Simulation summary

| Formula | Space group | Case | Functional | Result |
|---|---|---|---|---|
| BaIn$_{2}$Te$_{4}$ (barium indium telluride) | Cccm, #66 | substitutional Zn impurity at the In site (ZnIn) | the study of a defect in DD-RSH-CAM (with r2SCAN+rVV10's lattice and size correction) | defect's donor level by DD-RSH-CAM, below the conduction-band bottom 1.38 eV; defect's acceptor level by DD-RSH-CAM, above the valence-band top 0.60 eV; defect's deepest level by DD-RSH-CAM, from the nearer band edge 0.60 eV |
| K$_{2}$P (potassium phosphide) | R$\bar{3}$m, #166 | - | HSE06 hybrid DFT | calculated least direct gap 0.89 eV |
| Ni$_{2}$Ga$_{2}$Ge (nickel gallium germanide) | P$\bar{3}$m1, #164 | - | DFT (PBEsol) | formation energy -0.4 eV per atom |
| lanthanum calcium borate | C2, #5 | - | r2SCAN meta-GGA | magnetic moment 0.0 μB per atom |
| ordered Sn$_{0.5}$Ge$_{0.5}$O$_{2}$ | P$\bar{4}$2$_{1}$m, #113 | - | r2SCAN+rVV10 | magnetic moment 0.0 μB per atom |
| (110)-oriented PdP$_{4}$F$_{12}$ surface | I$\bar{4}$3m, #217 | - | r2SCAN+rVV10 | ionization energy 6.9 eV |
| intermetallic Zr$_{2}$Ir | I4/mcm, #140 | - | r2SCAN+rVV10 | surface energy of the lowest termination of the easiest face 2.02 J/m²; work function of the lowest termination of the easiest face 3.33 eV |
| ScGe3Te6 | P21/m | - | r2SCAN+rVV10 | formation energy -0.3 eV per atom |